| crystal | symmetry | system | functional | remark | result |
|---|---|---|---|---|---|
| gas-phase reaction Mo(CO)6 → Mo(CO)5 + CO | - | - | a collision-limit estimate on ωB97M-V//PBE0-D3(BJ) with Lindemann falloff | not checked against measurements | decadic logarithm of the maximum rate coefficient in s⁻¹ at 300 °C in 100 Pa of N$_2$ 4.4 |
| gas-phase dissociative ionization e⁻ + Rh(MeCp)(C2H4) → Rh(C2H4)⁺ + MeCp + 2 e⁻ | - | - | r²SCAN-D4//ωB97X-D3(BJ) | not checked against measurements | thermodynamic energy threshold E$_{thr}$ at 0 K 10.44 eV |
| NiSi$_2$ (nickel silicide) | Fm$\bar{3}$m | interstitial Pt (Pt$_{i}$) | r²SCAN | the real crystal may never be dilute in its defects | ΔV$_{rel}$, 192-site supercell 18.1 Å^3; shortest defect–Si distance 2.51 Å; Bader charge of the Pt defect atom -1.10 e |
| Heusler InAg$_2$La | - | r2SCAN structure | PBEsol + Boltzmann transport with a constant mean free path | the same calculation in r2SCAN missed its lab check; the lattice has imaginary phonons at 295 K in one or more functionals | ordinary R$_H$ at 295 K (low-field limit, negative if electron-like) 3.99 ×10⁻¹⁰ m³/C |
| attack of aqueous F⁻ that breaks the Si–Si bond of the SiGe cluster model Si(GeH$_3$)(SiH$_3$)(OH)-SiH$_3$ | - | 3 further explicit waters, etchant at 1 mol/L, associative path | PBE0-D3(BJ)/SMD//B3LYP-D4 | this method missed its lab check | largest free energy barrier at 25 °C measured from the reactants or any preceding minimum 73.5 kJ/mol; per-bond log10 TST rate (rate in s⁻¹) for 1 M etchant at T = 25 °C -0.1 |
| Al monomer at a close-packed step on Mo(110) | - | - | transition-state theory on RPBE with r²SCAN+rVV10's prefactor | the same calculation in r2SCAN+rVV10 missed its lab check on barriers | Γ$_{hop}$ per path for step descent at 25 °C 0.0069 s⁻¹; Γ$_{hop}$ per path for step descent at 100 °C 6.9 s⁻¹; Γ$_{hop}$ per path for step descent at 250 °C 18000 s⁻¹; Γ$_{hop}$ per path for step descent at 400 °C 1.5e+06 s⁻¹ |
| threefold-coordinated Ge atom bonded to three Si atoms near the interface of strain-relaxed Si$_{0.75}$Ge$_{0.25}$(001) with SiO$_2$ | - | 0.5 Å into the Si0.75Ge0.25 from interface 2, total charge 0, reaction: Ge• + H2 → Ge-H + H | RPBE | one path at one site in one model; a doubtful saddle; no saddle lies above both ends; the same calculation in HSE06 missed its lab check | E$_{TS}$ − E$_{IS}$ 1.62 eV |
| (101) surface of α-cristobalite SiO$_2$ with a single-silanol density of 4.9 nm⁻² | - | C atom (in C7H9O2Si; bonded to 3 H and O) of the adsorbed product of the step O-SiPh(OMe)2* + H2O → O-SiPh(OH)(OMe)* + MeOH (earlier: SiPh(OMe)3 binds at O-H and loses OMe as MeOH), coverage 0.61 per nm² | r²SCAN ΔSCF on r²SCAN+rVV10 geometries | not checked against measurements; the product may have lower forms | core-level C 1s binding-energy shift (relative to C bonded to 3 H and O in gaseous SiPh(OMe)3) -0.18 eV; initial-state part of the C 1s shift (relative to C bonded to 3 H and O in gaseous SiPh(OMe)3) 0.48 eV; final-state (screening) part of the C 1s shift (relative to C bonded to 3 H and O in gaseous SiPh(OMe)3) -0.66 eV |
| S-decorated Σ5 (310)[001] symmetric tilt GB in face-centred cubic Rh | - | interstitial, 1.09 solute atoms per nm² | r²SCAN + Landauer transport | this method missed its lab check on pure metals' clean boundaries; may not be converged | solute contribution to the specific grain boundary resistance -0.006 fΩ m²; RA 0.519 fΩ m²; mean electron reflectivity 55.1 %; conductance per area from the Landauer formula 1.062 ×10¹⁵ S/m² |
| (0001)-oriented 4H-SiC bearing a single OH on every first-layer Si, following ligand exchange of OH for Cl at an areal density of 1.0 × 10¹⁴ cm⁻² | - | reaction OH(surface) + HCl(g) → Cl(surface) + H2O(g), 0.98 nm² cell | rev-vdW-DF2//r²SCAN+rVV10 | r2SCAN+rVV10 missed its lab check on metals; on the hexagonally stacked one of this polytype's two terraces; the starting surface has a lower form | coverage-averaged reaction energy, 0 → this coverage 0.37 eV |
| carbon dangling bond (three silicon neighbors) with added hydrogen near the interface between SiO$_2$ and the polar faces of 4H-SiC | - | 1.0 Å into the 4H-SiC from interface 2, the C face, (000-1), of 4H-SiC against SiO2 | r²SCAN | one site in one model; a lower structure may be missing; the same calculation in HSE06 missed its lab check | binding energy of H relative to a free H atom (positive if bound), charge state 0 before and after binding 4.41 eV; energy required to remove the bound H as a free atom when the Fermi level lies at the 4H-SiC valence band maximum (VBM) 4.41 eV; energy released on binding a free H atom with the Fermi level in the middle of the 4H-SiC band gap 4.41 eV; H binding energy E$_b$ (free-atom reference, positive if bound, E$_F$ at the 4H-SiC CBM) 3.18 eV |
| non-crystalline In–Ga–Zn oxide with [In]:[Ga]:[Zn] = 1:1:2 | - | Ga atom (bonded to 4 O; 3.53 Å from the defect) at an O vacancy holding two H (charge 0; as two H on metals; the missing O was bonded to 1 In, 1 Ga and 2 Zn; nearest metals In at 1.9 Å, Zn at 2.4 Å, Zn at 2.4 Å, Ga at 2.7 Å and Zn at 3.4 Å) | r²SCAN | such values missed their lab check; a learned potential made the glass; includes a lasting rearrangement of the glass | ⁷¹Ga quadrupolar coupling constant C_Q 26.1 MHz; asymmetry parameter η of the electric field gradient tensor 0.28 |
| non-crystalline In–Ga–Zn oxide with [In]:[Ga]:[Zn] = 2:1:1 | - | In atom (with a share of the trapped electrons; neighbours O at 2.18, 2.27, 2.27, 2.30 and 2.37 Å; nearest metal In at 3.07 Å; 2.76 Å from the defect) at interstitial H (charge -1; as a hydroxyl; nearest metals Ga at 2.5 Å, Ga at 2.6 Å, In at 2.8 Å, Ga at 3.1 Å and Ga at 3.1 Å) | LAK ΔSCF on r²SCAN geometries | not checked against measurements; a learned potential made the glass; it may ionize in a larger cell; metals trap two of the electrons, and in HSE06 such forms are almost never as stable as charge +1; includes a lasting rearrangement of the glass; without the cell's charged background, about 0.2 eV higher per unit of positive charge | ΔBE(In 3d) relative to the In mean in the defect-free film -0.35 eV |
| a-Ta$_2$O$_5$ | - | one He atom, at one cell's bottleneck, in a ring of 5 Ta and 5 O atoms, centred 1.8 Å from the nearest atom of the undisturbed glass, closest contact He to O 2.06 Å | r²SCAN+rVV10 | not checked against measurements; a learned potential made the glass; the barrier is only a lower bound for its path | permeation energy barrier ΔE$_{perm}$ (top of the easiest pathway through the glass, with the free gas as zero) 1.10 eV; percolation barrier for diffusion through the glass, measured from the deepest site 1.06 eV; zero-point energy correction to the permeation barrier 0.07 eV |
| amorphous ZrO2 | - | reaction Zr-O + H2 → Zr-H + H-O of one molecule with one Zr-O bond, at one 2.12 Å bond picked as typical, with the attacked Zr bonded to 7 O, and the leaving O to 3 Zr at angles of 107° and 108° to the bond, in the product | r²SCAN+rVV10 | a learned potential made the glass; other bonds change too; the attacked bond doesn't fully break | q$_{Bader}$(attacked Zr) 2.61 e; Bader charge on the leaving O atom -1.32 e; Bader charge of the molecule-derived attacking H -0.49 e; net Bader charge on the transferring H 0.59 e |
| bare (111)-oriented Cu$_2$O surface | - | ordered monolayer of the carboxylic acid C7H5F9O2 (R-COOH → RCOO* + H*, R = 1H,1H,2H,2H-perfluorohexyl, H* on a surface anion) | rev-vdW-DF2 | this kind of calculation missed its lab check; a non-stoichiometric surface may be more stable; at one density or more, protons moved, so the layer isn't quite the equation's product; at one density or more, includes a rearrangement of the surface | coverage Γ of lowest E per molecule (tested at 1.61, 2.15 and 3.23) 1.61 molecules/nm² |
| ZrCp(NMe2)3 adsorbed on Si(110), with one H on each top Si atom | - | coverage 0.80 per nm², intact | r²SCAN+rVV10 | - | smallest interatomic distance between non-bonded adsorbate H and surface Si atoms 2.92 Å; largest Zr-C bond length change, adsorbed minus free molecule -0.048 Å; largest Zr-N bond length change, adsorbed minus free molecule 0.026 Å; largest C-H bond length change, adsorbed minus free molecule 0.013 Å |
| underdense amorphous InGaZnO$_4$ of density 5.53 g/cm³ | - | 24 In atoms, defect-free, quenched sample 4 | r²SCAN with semicore states | such values missed their lab check, which had only other elements; a learned potential made the glass | ¹¹⁵In C_Q magnitude averaged over all sites 248 MHz; average absolute nuclear quadrupole coupling constant (C_Q) of ¹¹⁵In for the 16 sites with 5-fold oxygen coordination 259 MHz; average absolute nuclear quadrupole coupling constant (C_Q) of ¹¹⁵In for the 8 sites with 6-fold oxygen coordination 226 MHz |
| m-HfO$_2$($\bar{1}$11), clean surface | - | ligand transfer O* + SOCl2 → O-SOCl* + Cl*, which hands Cl to a top Hf atom (originally bonded to 6 O), 1.31 nm² cell | r²SCAN+rVV10 | not checked against measurements; a higher saddle may lie on the way; the ligand ends on another atom; the saddle covers only a later part of the step; the saddle covers only part of the step | E$_a$,rev 1.99 eV |
| gaseous BCl2(NMe3) | - | name: dichloro(trimethylamine)boron | binary-encounter-Bethe (BEB) theory on Hartree-Fock orbitals with an ωB97M-V threshold | not checked against measurements | Maxwellian electron-impact ionization rate coefficient at T$_e$ = 2 eV 1.1e-15 m³/s; Maxwellian electron-impact ionization rate coefficient at T$_e$ = 3 eV 5.6e-15 m³/s; Maxwellian electron-impact ionization rate coefficient at T$_e$ = 5 eV 2.8e-14 m³/s; Maxwellian electron-impact ionization rate coefficient at T$_e$ = 10 eV 1.3e-13 m³/s |
| an intermediate of the gas-phase ligand exchange Ru(EtCp)(dmpd) + AlH3 → RuH(dmpd) + AlH2(EtCp) | - | singlet, with both the old and the new bonds; dmpd: 2,4-dimethylpentadienyl | ωB97X-D3(BJ) | - | molar entropy at 298 K and 1 bar referenced to the isolated reactants -159.5 J/(mol K); length of the additional Ru-Al bond between the two reactants 2.39 Å; Mayer bond order for the additional inter-reactant Ru-Al bond 0.60; length of the additional Ru-H bond between the two reactants 1.72 Å; Mayer bond order for the additional inter-reactant Ru-H bond 0.42; net Hirshfeld charge on the first reactant moiety -0.01 e |
| aqueous cleavage of the Ge-O bond of GeH(GeH3)2-OH (a cluster model of germanium) by HF2⁻ | - | 3 further explicit waters, etchant at 1 mol/L, associative path | PBE0-D3(BJ)/SMD//B3LYP-D4 | this method missed its lab check; no saddle was found, so a constrained structure stands in for it | ΔG(TS3, Ge–O cleavage) vs. separated reactants at 25 °C 33.8 kJ/mol |
| gaseous Cu2(C7H12N3)2 in the saturated vapor over solid Cu2(C7H12N3)2 (C7H12N3 has SMILES C1CN=C2[N-]CCCN2C1) | - | molecular crystal, space group P21/c, 2 formula units per primitive cell | r²SCAN+rVV10//rev-vdW-DF2 | the same calculation in rev-vdW-DF2 missed its lab check on differences between like compounds; melting and decomposition are ignored; a very soft mode may overstate the entropy and pressure | mole fraction x at the 1 Torr vapor-pressure temperature 1 |
| aqueous cleavage of the Si-O bond of Si(CH3)3-OSiH3 (a cluster model of a low-k organosilicate) by NH2OH (by its O) | - | 3 further explicit waters, etchant at 1 mol/L, associative path | ωB97M-V/SMD//B3LYP-D4 | this method missed its lab check; the change with temperature is unreliable | largest free energy barrier at 80 °C measured from the reactants or any preceding minimum 119.0 kJ/mol; per-bond log10 TST rate (rate in s⁻¹) for 1 M etchant at T = 80 °C -4.7 |